DFT results

- KLiThTe3 (Cmcm): r²SCAN+rVV10 nearest neighbours (Li–Te) 2.75 Å, nearest neighbours (Th–Te) 3.13 Å, nearest neighbours (K–Te) 3.53 Å
- ZrTi2Mn (Immm): DFT-r2SCAN nearest neighbours (Ti–Mn) 2.50 Å, nearest neighbours (Zr–Mn) 2.79 Å
- Ba2ScSb2 (Ibam): r²SCAN+rVV10 nearest neighbours (Sc–Sb) 2.89 Å, nearest neighbours (Ba–Sb) 3.51 Å
- Y5As3 (P63/mcm): DFT-r2SCAN nearest neighbours (Y–As) 2.88 Å
- MoCrIr6 (P-6m2): DFT-r2SCAN nearest neighbours (Cr–Ir) 2.69 Å, nearest neighbours (Ir–Ir) 2.69 Å, nearest neighbours (Mo–Ir) 2.69 Å
- Cs2RbAs2 (C2/c): r²SCAN+rVV10 nearest neighbours (As–As) 2.39 Å, nearest neighbours (Rb–As) 3.57 Å, nearest neighbours (Cs–As) 3.65 Å
- Hg2TeS (R3m): r²SCAN+rVV10 nearest neighbours (Hg–S) 2.53 Å, nearest neighbours (Hg–Te) 2.78 Å
- YZr5P6 (C2/m): DFT-r2SCAN nearest neighbours (Zr–P) 2.63 Å, nearest neighbours (Y–P) 2.72 Å